Computed values

formula	system	theory	¹⁴N quadrupole coupling constant e²qQ/h [MHz]	spin density integrated over the atom's Voronoi cell [electrons]
h-BN	N antisite on the B site, at the measured lattice, charge +1, spin 1/2, about D3h symmetry, nucleus: N with 3 B at 1.42 to 1.46 Å, 2.89 Å from the atom with the most spin, mean of 3 alike	r2SCAN on HSE06 geometries	0.13	0.026
GaN	Cd-Si pair (Cd_Ga–Si_Ga), charge +1, spin 1/2, about C1 symmetry, nucleus: N with 3 Ga at 1.95 Å and 1 Cd at 2.27 Å, with the most spin	r2SCAN on HSE06 geometries	2.14	0.395
AlN	Si-vacancy pair (Si_Al–v_Al), charge -1, spin 1/2, about C1 symmetry, nucleus: N with 3 Al at 1.87 to 1.88 Å, with the most spin	r2SCAN on HSE06 geometries	5.09	0.770